DFT results

With PBE0-D3(BJ), we obtain for the gas-phase reaction SiF3I → SiF2I + F a bond dissociation enthalpy at 298 K of 626.1 kJ/mol and a reaction entropy at 298 K and 1 bar of 156 J/(mol K).
Calculations on CH3 on Al/Sc-terminated Al3Sc(111) in the presence of preadsorbed carbon (9.5 × 10¹⁴ atoms/cm²) (1.16 nm² of surface per periodic cell) with rev-vdW-DF2 (remark: this method missed its lab check on clean surfaces; the surface itself rearranges; the layer rearranges into a lower form than its reference; an adsorbed state may be short-lived; may include a further rebuilding of the surface) yield an adsorption energy (negative if bound) of -2.21 eV and a change in adsorption energy from the clean surface (positive if weaker) of -0.04 eV.
With LAK on r2SCAN geometries, we obtain for a Zn atom (bonded to 4 O; 3.66 Å from the defect) at interstitial H (charge -1; as H on metal; nearest metals Zn at 1.7 Å, In at 2.0 Å, Ga at 2.4 Å, Zn at 3.0 Å and Ga at 3.1 Å) in amorphous InGaZnO4 generated with a cooling rate of 3 K/ps (remark: such values missed their lab check; a learned potential made the glass; usually not the lowest form at this charge) a quadrupole coupling C_Q of ⁶⁷Zn of 27.6 MHz.
With HSE06 + Boltzmann transport with a constant mean free path, we obtain for NbTe4 (P4/mcc) (r2SCAN structure) (remark: the same calculation in r2SCAN missed its lab check; without dispersion, so weakly bound layers or chains may lie too far apart; so anisotropic that a polycrystal's value can lie far from the mean) an apparent carrier density from the size of the mean Hall coefficient at 295 K of 0.396 ×10²² cm⁻³ and a Hall mobility at 295 K per nm of mean free path of 3.69 cm²/(V s).
With PBE0-D3(BJ)//ωB97X-D3(BJ), we obtain for the gas-phase dissociative ionization e⁻ + ZnH(NH2) → Zn(NH2)⁺ + H + 2 e⁻ (remark: not checked against measurements) a thermochemical threshold energy at 0 K of 11.34 eV.
With r2SCAN-D4/SMD//B3LYP-D4 with 12 explicit outer waters, we obtain for the aqueous equilibrium [TaO(OH)3(H2O)2] + CH3O3S⁻ + H⁺ ⇌ [Ta(CH3O3S)(OH)4(H2O)] + H2O (ligand, in any protonation state: methanesulfonate) (remark: not checked against measurements, and ωB97M-V/SMD's mean absolute error on binding constants is 1.8 log units) a log10 of the equilibrium constant at 25 °C of 2.9.
With r2SCAN-D4//ωB97X-D3(BJ), we obtain for gaseous CdO (name: cadmium monoxide) (remark: not checked against measurements; not a one-electron transition, so may not be a spectrum's first strong band; the neutral has a lower form) a vertical electron affinity of 2.13 eV.
Calculations on the vapor-phase conversion of IrCl(CO)3 into IrH2Cl(CO)3 via H2 oxidative addition with ωB97M-V//ωB97X-D3(BJ) yield a Eckart tunneling factor at the highest transition state (100 °C) of 1, a Eckart tunneling factor at the highest transition state (200 °C) of 1, a Eckart tunneling factor at the highest transition state (300 °C) of 1 and a Eckart tunneling factor at the highest transition state (400 °C) of 1.
Calculations on Si-H bond oxidation by aqueous peracetic acid (Si cluster model Si(SiH3)(OH)2-H) (microsolvated by 3 additional H2O, c(etchant) = 1 mol/L, oxidation in multiple steps) with LC-ωPBE-D3(BJ)/SMD//B3LYP-D4 (remark: this method missed its lab check; in ωB97M-V/SMD it lies below a neighboring minimum, so is no barrier from that side) yield a Gibbs energy of the second transition state relative to the separated reactants (H transfer, 25 °C) of 51.2 kJ/mol.
With r²SCAN, we obtain for an In atom (bonded to 4 O; to 5 O without the defect; 2.58 Å from the defect) at an O vacancy (charge 0; the missing O was bonded to 3 In and 1 Zn; nearest metals In at 1.8 Å, In at 2.0 Å, Zn at 2.1 Å, In at 2.6 Å and Ga at 3.3 Å) in amorphous indium gallium zinc oxide with an atomic ratio of In:Ga:Zn = 2:1:1 (remark: not checked against measurements; a learned potential made the glass; with the core hole its sign may differ) an initial-state In 1s binding-energy shift (relative to its element's mean in the defect-free film) of 0.53 eV and an initial-state In 1s binding-energy shift (relative to the same atom without the defect) of 0.47 eV.
Calculations on a Zn dopant on a Ni site in cubic nickel monoaluminide (Pm-3m, No. 221) with RPBE + defect scattering theory (remark: not checked against measurements) yield a residual resistivity in the dilute limit of 1.52 μΩ cm per at.%.
With transition-state theory on rev-vdW-DF2//r2SCAN+rVV10, we obtain for the etch step (*Si)2(*SiH)SiH + Cl2(g) → (*Si)2SiHCl + *SiHCl (Cl2 breaking the Si-Si dimer bond) on Si(100)-(2×1):H with one H on each dimer atom (simulation cell with a 1.18 nm² cross-section parallel to the surface) (remark: r2SCAN+rVV10 missed its lab check on barriers; a lower path may exist) a log10 of the rate of crossing the barrier in s⁻¹ (from the gas at 1 Torr, per free site, 25 °C) of 2.4, a log10 of the rate of crossing the barrier in s⁻¹ (from the gas at 1 Torr, per free site, 250 °C) of 2.6, a log10 of the rate of crossing the barrier in s⁻¹ (from the gas at 1 Torr, per free site, 600 °C) of 2.9, a log10 of the rate constant of crossing the barrier in s⁻¹ (from the adsorbed state, 25 °C) of 9.1 and a log10 of the rate constant of crossing the barrier in s⁻¹ (from the adsorbed state, 250 °C) of 10.4.
Calculations on a Mn dopant on a La site in A-lanthanum oxide (ground-state structure at each charge state q) with DD-r2SCAN (remark: the supercell may bias an open shell's anisotropy; not checked against measurements) yield a lowest principal value of the elastic dipole (positive if it expands the crystal) (charge +2, Fermi level at the valence band top) of -5.6 eV, a middle principal value of the elastic dipole (positive if it expands the crystal) (charge +2, Fermi level at the valence band top) of -5.5 eV and a highest principal value of the elastic dipole (positive if it expands the crystal) (charge +2, Fermi level at the valence band top) of 7.4 eV.
Calculations on an In atom (bonded to 6 O; 3.66 Å from the defect) at an O vacancy holding one H (charge -1; as H on metal; the missing O was bonded to 4 In; nearest metals In at 2.2 Å, In at 2.2 Å, In at 2.2 Å, In at 2.3 Å and In at 3.6 Å) in amorphous indium gallium zinc oxide with an atomic ratio of In:Ga:Zn = 10:1:1 with r²SCAN (remark: such values missed their lab check, which had only other elements; a learned potential made the glass; it may ionize in a larger cell; metals trap two of the electrons, and in HSE06 such forms are almost never as stable as charge +1) yield a quadrupole coupling C_Q of ¹¹⁵In of 156 MHz and a field-gradient asymmetry η of 0.30.
With LAK on r2SCAN geometries, we obtain for an O atom (bonded to 2 Ga and 1 Zn; 3.15 Å from the defect) at an O vacancy (charge +2; the missing O was bonded to 2 In and 2 Zn; nearest metals Zn at 2.1 Å, In at 2.4 Å, In at 2.5 Å, Zn at 2.5 Å and In at 3.2 Å) in amorphous indium gallium zinc oxide with an atomic ratio of In:Ga:Zn = 3:1:2 (remark: such values missed their lab check; a learned potential made the glass) a quadrupole coupling C_Q of ¹⁷O of 3.79 MHz.
With transition-state theory on optB88-vdW//r2SCAN+rVV10, we obtain for the reaction [C4H9O3P]H* + MoO2Cl2 → [C4H9O3P]MoO2Cl* + HCl at a full inhibitor layer of butylphosphonic acid (bound by BuPO3H2 + OH* → PC4H10O3* + H2O; 3.4 per nm²) on non-crystalline SiO2 with 4.1 surface OH groups per square nanometer (supercell area 1.45 nm², p_gas = 10 Pa) (remark: not checked against measurements; a chelated product may be lower; one patch of a glass that a learned potential made; the slab has a lower form; with estimated vibrations) a log10 of the reverse rate constant in s⁻¹ (400 °C) of 12.1.
Calculations on O in place of one Cu atom 2.1 Å below the Cu(111) surface (O relaxes off the site) with rev-vdW-DF2 yield a height of O above the clean surface's top atoms of -2.61 Å, a displacement of O from the lattice site of 0.87 Å, a distance from O to the nearest Cu of 2.04 Å, a Bader charge of O of -0.97 e and a largest displacement of a host atom of 0.08 Å.
With ωB97M(2)//PBE0-D3(BJ), we obtain for the gas-phase reaction Ge(nBu)Cl3 → GeHCl3 + C4H8 (C4H8: 1-butene) (remark: not checked against measurements) an activation enthalpy at 298 K (one step) of 330.4 kJ/mol.
With PBEsol ΔSCF on HSE06 geometries, we obtain for an O atom (bonded to 3 Hf at 2.00 to 2.19 Å; 4.4 Å into the amorphous Hf0.5Zr0.5O2 from the interface) in a stack of bilayer of a-Hf0.5Zr0.5O2 on top of a-SiO2 (remark: atoms' shifts narrowly missed their lab check; one small model of the interface) a core-level O 1s binding-energy shift (relative to the mean line inside the amorphous Hf0.5Zr0.5O2) of -0.35 eV, an initial-state part of the O 1s shift (relative to the mean line inside the amorphous Hf0.5Zr0.5O2) of -0.45 eV and a final-state (screening) part of the O 1s shift (relative to the mean line inside the amorphous Hf0.5Zr0.5O2) of 0.10 eV.
Calculations on RuO4 adsorbed on amorphous Si2N2O (1.7 NH2/nm², 3.4 OH/nm², 3.4 NH/nm²) (cell footprint 1.18 nm²) with transition-state theory on optB88-vdW//r2SCAN+rVV10 (remark: not checked against measurements; an electron probably moves on adsorption; one patch of a glass that a learned potential made; the slab has a lower form) yield a Arrhenius activation energy of molecular desorption (250 °C) of 0.46 eV, a log10 of the rate constant of molecular desorption in s⁻¹ (150 °C) of 9.8, a log10 of the rate constant of molecular desorption in s⁻¹ (250 °C) of 10.9, a log10 of the rate constant of molecular desorption in s⁻¹ (350 °C) of 11.5 and a log10 of the rate constant of molecular desorption in s⁻¹ (450 °C) of 12.0.
With transition-state theory on rev-vdW-DF2//r2SCAN+rVV10, we obtain for the reaction MoOF4 → MoOF3* + F* at a full inhibitor layer of aniline (bound by aniline + OH* → C6H6N* + H2O; 4.5 per nm²) on non-crystalline Al2O3 with 7.2 surface OH groups per square nanometer (supercell area 1.11 nm², p_gas = 10 Pa) (remark: not checked against measurements; from a constrained structure, not a true saddle; in the adsorbed product the ligand only bridges to the surface; one patch of a glass that a learned potential made; the product can fall back, so it assumes a further step that takes 1 s; the slab has a lower form; the top may be a constrained point on the way into the layer; with estimated vibrations) a log10 of the net rate per site in s⁻¹, ignoring competing reactions (250 °C) of -16.2, a log10 of the net rate per site in s⁻¹, ignoring competing reactions (400 °C) of -15.8 and a log10 of the net rate per site in s⁻¹, ignoring competing reactions (550 °C) of -15.5.
Calculations on polar orthorhombic (Pca21) ZrO2 with Lu on 6.25% of the cation sites and Nb on 6.25% of the cation sites (stress-free, one quasi-random Zr28Lu2Nb2O64 cell, uniform polarization reversal through the tetragonal structure) with r2SCAN+rVV10 (remark: not checked against measurements) yield a switching barrier of 35.8 meV per formula unit, an energy of the reversed state relative to the start, with the dopants left in place of -2.2 meV per formula unit and a spontaneous polarization (half the charge switched along c) of 53.7 μC/cm².
With one-shot HSE06 on r2SCAN+rVV10 orbitals and geometries, we obtain for an unsupported (001) nanosheet comprising 12 cationic layers of m-Hf0.5Zr0.5O2 (P21/c) (Hf planes alternating with Zr planes, no capping or adsorbates) (remark: not checked against measurements; the k-mesh can miss a band edge) an electron affinity (from the bulk band edge, face with the higher vacuum level) of 3.03 eV and an electron affinity (from the bulk band edge, face with the lower vacuum level) of 2.74 eV.
Calculations on polar orthorhombic (Pca21) ZrO2 with Y on 3.12% of the cation sites and F on 1.56% of the anion sites (stress-free, one quasi-random Zr31YO63F cell) with r2SCAN+rVV10 yield a volume per cation site of 34.09 Å³ and a mean polar displacement of the anions from their fluorite sites of 0.286 Å.